First-principles data

[r²SCAN] BaSrSc6Ta2Os6Sb2 (P4mm): ⟨γ⟩_Wulff = 0.64 J m-2, percentage area of the main crystallographic form in the equilibrium habit = 76 %, flatness of the minimum-surface-energy crystal shape = 5.83, elongation of the Wulff shape = 1, Wadell sphericity of the Wulff polyhedron = 0.57, formation energy of a 5 nm nanoparticle = -0.535 eV per atom
[r²SCAN] MgNb3O6 (magnesium niobium oxide) (P6322) (remark: with most of the surface rearranged): ⟨γ⟩_Wulff = 1.40 J m-2, percentage area of the main crystallographic form in the equilibrium habit = 45 %, flatness of the minimum-surface-energy crystal shape = 1.25, elongation of the Wulff shape = 1, Wadell sphericity of the Wulff polyhedron = 0.94, formation energy of a 5 nm nanoparticle = -2.578 eV per atom
[GGA-PBEsol] NaBa3BiO6 (sodium barium bismuth oxide) (R-3c): ⟨γ⟩_Wulff = 0.78 J m-2, percentage area of the main crystallographic form in the equilibrium habit = 50 %, flatness of the minimum-surface-energy crystal shape = 1, elongation of the Wulff shape = 1.2, Wadell sphericity of the Wulff polyhedron = 0.93, formation energy of a 5 nm nanoparticle = -2.054 eV per atom
[r²SCAN+rVV10] PbWTe3 (lead tungsten telluride) (P-1): ⟨γ⟩_Wulff = 0.35 J m-2, percentage area of the main crystallographic form in the equilibrium habit = 51 %, flatness of the minimum-surface-energy crystal shape = 2.42, elongation of the Wulff shape = 1.1, formation energy of a 5 nm nanoparticle = -0.132 eV per atom